Calculated properties

* orthorhombic barium silicide (space group Pnma, orthorhombic): r²SCAN maximum first-shell Ba–neighbour separation r_max 3.882 Å
* barium tin sulfide Ba₅SnS₆ (space group C2/m, monoclinic), -1.5% isotropic strain within the (100) plane: HSE06 maximum first-shell Ba–neighbour separation r_max 3.244 Å, strain component in the direction normal to (100) 1.413 %
* BaCu2InSe3S (space group Cm), -3% uniaxial strain along [010]: r²SCAN maximum first-shell Ba–neighbour separation r_max 3.452 Å, strain averaged over the two transverse directions 1.348 %
* Ba-Au-In compound Ba₃Au₄In₂ (space group C2/m, monoclinic), [010] axis strained uniaxially by -1.6%: r²SCAN maximum first-shell Ba–neighbour separation r_max 4.058 Å, strain averaged over the two transverse directions 0.778 %
* Ba2BiTaO6 (space group C2/m), +3% biaxial strain in the (010) plane: HSE06 maximum first-shell Ba–neighbour separation r_max 2.949 Å, strain component in the direction normal to (010) -2.406 %
* barium nickel silver oxide Ba₄NiAgO₈ (space group Cmmm, orthorhombic), [100] axis strained uniaxially by -1%: r²SCAN maximum first-shell Ba–neighbour separation r_max 2.894 Å, strain averaged over the two transverse directions 0.303 %
* BaTiO₃ (barium metatitanate) (space group Amm2, orthorhombic): HSE06 maximum first-shell Ba–neighbour separation r_max 2.996 Å
* barium iron platinum phosphide BaFePtP₂ (space group F222, orthorhombic), [110] axis strained uniaxially by -1.5%: GGA-PBEsol maximum first-shell Ba–neighbour separation r_max 4.334 Å, strain averaged over the two transverse directions 0.433 %
* Ba-Cu-Zn compound BaCuZn₂ (space group Cmcm, orthorhombic), +3% isotropic strain within the (100) plane: r²SCAN maximum first-shell Ba–neighbour separation r_max 3.271 Å, strain component in the direction normal to (100) -2.806 %
* Ba₃Cu₆SiGe₂ (space group C2/m, monoclinic), +1.5% isotropic strain within the (001) plane: r²SCAN maximum first-shell Ba–neighbour separation r_max 3.744 Å, strain component in the direction normal to (001) -0.558 %
* BaSrGeAs₂ (space group P2₁, monoclinic), +0.75% isotropic strain within the (001) plane: r²SCAN maximum first-shell Ba–neighbour separation r_max 3.820 Å, strain component in the direction normal to (001) -0.332 %
* barium thallium oxide BaTl₂O₄ (space group Cmcm, orthorhombic), [001] axis strained uniaxially by +1%: r²SCAN maximum first-shell Ba–neighbour separation r_max 3.018 Å, strain averaged over the two transverse directions -0.398 %
* Ba-Sr-Hg compound BaSr₂Hg₄ (space group Immm, orthorhombic), -1.5% isotropic strain within the (001) plane: r²SCAN maximum first-shell Ba–neighbour separation r_max 3.865 Å, strain component in the direction normal to (001) 1.492 %
* barium ruthenium germanide BaRu₂Ge₂ (space group Fddd, orthorhombic), at 4.5 GPa: r²SCAN maximum first-shell Ba–neighbour separation r_max 3.655 Å, change in cell volume -4.082 %
* α-BaCu₂Se₂, +1.5% isotropic strain within the (001) plane: r²SCAN maximum first-shell Ba–neighbour separation r_max 3.684 Å, strain component in the direction normal to (001) -1.050 %
* Ba2SrTi3O9 (space group Amm2), -1.5% biaxial strain in the (010) plane: GGA-PBEsol maximum first-shell Ba–neighbour separation r_max 2.877 Å, strain component in the direction normal to (010) 0.762 %
* BaPdF5 (space group Immm), +0.5% biaxial strain in the (001) plane: r²SCAN maximum first-shell Ba–neighbour separation r_max 2.617 Å, strain component in the direction normal to (001) -0.067 %
* barium lead tin oxide BaPbSn₂O₆ (space group Amm2, orthorhombic), -1% isotropic strain within the (001) plane: r²SCAN maximum first-shell Ba–neighbour separation r_max 3.023 Å, strain component in the direction normal to (001) 0.911 %
* BaLaZnNbO₆ (space group P1, triclinic), [001] axis strained uniaxially by -1%: GGA-PBEsol maximum first-shell Ba–neighbour separation r_max 3.144 Å, strain averaged over the two transverse directions 0.352 %